{"formula": "tetragonal CdHgZn2Te4", "sg": "I-4", "xc": "DFT-LDA", "hole mass (harmonic mean over directions) [m_e]": 0.112, "shear modulus (Hill average) [GPa]": 17.65, "Young's modulus (Hill average) [GPa]": 47.56, "highest zone-centre vibration of the computed cell [cm⁻¹]": 198.3, "Poisson's ratio (Hill average)": 0.347, "longitudinal speed of sound in a polycrystal [km/s]": 3.406}
{"formula": "Cs2TiBr5I", "sg": "I4mm", "case": "(100) surface, 15.3 Å film", "xc": "PET-MAD-S 1.6 (machine-learned potential)", "surface energy [J/m2]": 0.11}